Calculated properties

Task: estimate the scalar-relativistic PBE0 result for an isolated pair of neutral H and Y atoms (lowest electronic state found, relative to the separate atoms) (remark: not checked against measurements).
Answer: pair potential V(r) at r = 1.2 Å 2.472 eV, pair potential V(r) at r = 1.3 Å 0.591 eV, pair potential V(r) at r = 1.4 Å -0.715 eV and pair potential V(r) at r = 1.5 Å -1.604 eV

Q: What does scalar-relativistic ωB97M-V give for a single gas-phase pair of neutral Ru and Te atoms (lowest electronic state found, relative to the separated-atom limit) (remark: not checked against measurements)?
A: The pair potential V(r) at r = 1.4 Å is 46.23 eV, the pair potential V(r) at r = 1.5 Å is 28.73 eV, the pair potential V(r) at r = 1.6 Å is 17.31 eV, the pair potential V(r) at r = 1.8 Å is 5.120 eV, the pair potential V(r) at r = 2 Å is -0.202 eV and the pair potential V(r) at r = 2.2 Å is -2.282 eV.

Task: estimate the scalar-relativistic LDA result for a single gas-phase pair of neutral Cl and Zr atoms (lowest electronic state found, relative to the separated-atom limit) (remark: not checked against measurements).
Answer: pair potential V(r) at r = 0.6 Å 721.8 eV, pair potential V(r) at r = 0.7 Å 448.8 eV, pair potential V(r) at r = 0.8 Å 288.4 eV, pair potential V(r) at r = 0.9 Å 185.3 eV, pair potential V(r) at r = 1 Å 118.6 eV and pair potential V(r) at r = 1.1 Å 76.24 eV

Q: What does scalar-relativistic CCSD(T) give for an isolated pair of neutral Na and Ti atoms (lowest electronic state found, relative to the separate atoms) (remark: not checked against measurements)?
A: The pair potential V(r) at r = 1.5 Å is 8.033 eV and the pair potential V(r) at r = 1.6 Å is 5.591 eV.